[PBEsol] α-cristobalite SiO2(101) with 4.9 single silanols per nm², band of the Si-O stretch of OH bonded to Si (mixed with the motion of the slab's own bonds; the higher in wavenumber of 2 such; one mode per cell) at the reacting site after the step O-H* + HfCp(NMe2)3 → O-Hf(C5H5)(NMe2)2* + HNMe2, 1.6 nm² cell (remark: not checked against measurements; the product may have lower forms): infrared intensity (per cell, field normal to the surface) = 24 km/mol
[r2SCAN+rVV10] bare Si(001)-2×1, band of the scissor of SiH2 bonded to two Ge (one mode per cell) at the reacting site after the step SiH2(g) → SiH2* (at the two atoms of one dimer (bare Ge and bare Ge)), supercell cross-section 2.4 nm² (remark: not checked against measurements; this method's intensities are noisy on Si and Ge, and weak ones by twofold or more; the product may have lower forms): infrared intensity (per cell, field normal to the surface) = 56 km/mol